Simulation summary

## NiAl (CsCl prototype), Σ3 (112)[1$\bar{1}$0] symmetric tilt grain boundary, Ta on Ni site, Γ = 1/0.80 atoms/nm²
r²SCAN results
remark: not checked against measurements
E(solute at its as-cleaved free-surface site) − E(solute substituted in bulk NiAl): -0.69 eV